First-principles data

[r2SCAN + spin-orbit coupling] double perovskite Sr2YTaO6, conduction electrons: S (600 K, doping 1e+18 cm⁻³) = -647 μV K⁻¹, S (600 K, doping 1e+19 cm⁻³) = -451 μV K⁻¹, S (600 K, doping 1e+20 cm⁻³) = -271 μV K⁻¹, S (600 K, doping 1e+21 cm⁻³) = -135 μV K⁻¹
[r2SCAN + spin-orbit coupling] ordered Mg0.5Hg0.5Se in Cm, monoclinic, valence-band holes (remark: The undoped crystal's own electrons and holes change the coefficient by 10 μV/K or more up to 10¹⁸ per cm³ at 900 K, and the second set's often at heavier doping and lower temperature too. Those values hang on the gap, and on giving electrons and holes the same relaxation time. r2SCAN usually makes a gap too narrow. HSE06 gives these bands a gap of 1.43 eV): S (600 K, doping 1e+18 cm⁻³) = 623 μV K⁻¹, S (600 K, doping 1e+19 cm⁻³) = 426 μV K⁻¹, S (600 K, doping 1e+20 cm⁻³) = 243 μV K⁻¹, S (600 K, doping 1e+21 cm⁻³) = 103 μV K⁻¹